Calculated properties

Mn_Al substitution at the (101)[010] STGB in θ-CuAl$_{2}$, 1.08 at/nm² of solute by r2SCAN (remark: not checked against measurements; a lower structure of the clean boundary exists) => lowest segregation energy relative to the same kind of site in bulk CuAl$_{2}$ (negative if bound) -0.13 eV